DFT results

| Crystal | Symmetry | Theory | Result |
|---|---|---|---|
| ZnZr(BO3)2 | R-3 | r²SCAN | electron density-of-states effective mass 20.12 mₑ; lightest principal electron mass 3.72 mₑ; m*_e along the heaviest axis 15.3 mₑ; splitting between the lowest and next conduction bands at the conduction band minimum 0.42 eV; hole DOS mass 3.37 mₑ; minimum eigenvalue of the hole effective-mass tensor 1.16 mₑ |
| PtCuInSn | P3m1 | phonons alone in PBEsol, at 300 K | 300 K mean free path of conduction electrons 10.3 nm |